Computed values

GGA-PBEsol predicts that a Te-for-Se substitution in chalcopyrite AlAgSe2 [I-42d] (1 in 16) has a substitution energy of 0.67 eV. GGA-PBEsol predicts that the (101) surface of CuZr4Sc [P4/mmm] (12.3 Å film) has a work function of 3.42 eV.